Calculated properties

[ωB97X-D3(BJ)] the gas-phase protolysis Mo(CH3O)F5 + CH3OH → Mo(CH3O)2F4 + HF: length of the reacting Mo–F bond in the first reactant = 1.83 Å, Mayer's bond order for the reacting molybdenum-fluorine bond in the first-listed reactant = 0.94, net charge on the Mo atom in reactant 1 by Hirshfeld partitioning = 1.09 e, length of the hydrogen–oxygen bond that reacts in the second reactant = 0.96 Å, H–O Mayer bond order in the second reactant (reacting bond) = 0.98